RuAl [Pm-3m], V on Ru's site by DFT-PBEsol (remark: not checked against measurements) => formation energy relative to the most stable V site in the extreme Ru-rich limit, where a native defect has zero formation energy 2.94 eV, formation energy relative to the most stable V site in the extreme Al-rich limit, where a native defect has zero formation energy 0.67 eV, relative formation energy of V (most stable site = 0) at chemical potentials midway between the two limits 1.80 eV